Calculated properties

According to CCSD(T)//ωB97X-D3(BJ), Zn(allyl)(g) + e⁻ → Zn(g) + allyl⁻(g) (remark: not checked against measurements) has a thermodynamic energy threshold E_thr at 0 K of -0.33 eV.